{"compound": "bare a-HfO2", "system": "etch step Cl2(g) → Cl (on 1 Hf and 1 O) + Cl (on 1 Hf) (Cl2 breaking its Cl-Cl bond), periodic surface cell, 1.19 nm² in area", "method": "transition-state theory on rev-vdW-DF2//r2SCAN+rVV10", "remark": "not checked against measurements; one patch of a glass that a learned potential made", "log10 k_ads→TS (s⁻¹) at 25 °C, adsorbed state as reactant": 10.7, "log10 k_ads→TS (s⁻¹) at 250 °C, adsorbed state as reactant": 11.3, "log10 k_ads→TS (s⁻¹) at 600 °C, adsorbed state as reactant": 11.6}
{"compound": "amorphous-phase ZrO2", "system": "one N2 molecule, lowest-energy site in one cell, centered 2.21 Å from the nearest atom of the pristine glass, shortest contact N–O 2.24 Å", "method": "rev-vdW-DF2 on r2SCAN+rVV10 geometries", "remark": "not checked against measurements; a learned potential made the glass; for the intact gas, which may also react with the glass", "energy of solution from the gas phase (negative if energetically favourable) [eV]": 1.17}